Simulation summary

[LDA] alpha-MoB2 (P6/mmm): density of states within about 0.4 eV of the Fermi level = 0.494 states/eV per atom